Q: What does HISS give for a neutral Mg vacancy in MgGa6Al (P4/mmm) (32-atom cell)?
A: The DOS near E_F (about ±0.4 eV) is 0.311 states/eV per atom.

Q: What does LDA give for a Br substitutional on B (Br_B) in MnB2 (manganese diboride) (P6/mmm, #191) (on 1 of 16 sublattice sites)?
A: The DOS near E_F (about ±0.4 eV) is 0.488 states/eV per atom, the spin polarization around the Fermi energy is -11.80 %, the net spin magnetisation per cell is 2.514 μ_B and the maximum site-projected spin moment is 2.607 μ_B.

Q: What does vdW-DF3-opt2 give for magnesium niobium oxide (MgNb3O8) (Cm, #8)?
A: The DOS near E_F (about ±0.4 eV) is 0.242 states/eV per atom.

Q: What does r²SCAN give for titanium niobium germanide (Ti2Nb3Ge3) (P63/mcm, #193)?
A: The DOS near E_F (about ±0.4 eV) is 0.837 states/eV per atom.

Task: estimate the r²SCAN result for Pb substituting for Ti (site 1 of 6) in Ti6V2CN3 (Cm) (1 in 18).
Answer: DOS near E_F (about ±0.4 eV) 0.624 states/eV per atom

Task: estimate the HISS result for palladium selenide (Pd5Se2) (P-1, #2).
Answer: DOS near E_F (about ±0.4 eV) 0.374 states/eV per atom

Q: What does optB88-vdW give for Sb substituting for Si in Ir2Si (Pnma) (1 in 8)?
A: The DOS near E_F (about ±0.4 eV) is 0.524 states/eV per atom.

Task: estimate the r2SCAN+SOC result for the Sn-Pt-Al compound SnPt7Al4 (Cm, #8) (well-separated dopants).
Answer: DOS near E_F (about ±0.4 eV) 0.335 states/eV per atom

Q: What does LDA give for a neutral Si-on-Ti antisite (site 1 of 2) in Ti2VSi3 (Amm2) (36-atom cell)?
A: The DOS near E_F (about ±0.4 eV) is 0.655 states/eV per atom.

Task: estimate the r2SCAN+D3(BJ)-ATM result for the Mg-Sc-In compound MgSc2In (C2/m, #12).
Answer: DOS near E_F (about ±0.4 eV) 0.772 states/eV per atom

Task: estimate the GGA-PBEsol result for Co substituting for Ru in TaRuNi4 (F-43m) (1 in 4).
Answer: DOS near E_F (about ±0.4 eV) 1.203 states/eV per atom, spin polarization around the Fermi energy -17.47 %, net spin magnetisation per cell 5.043 μ_B and maximum site-projected spin moment 1.402 μ_B

Task: estimate the SG4 result for YCu3Ga2 (P63/mmc).
Answer: DOS near E_F (about ±0.4 eV) 0.441 states/eV per atom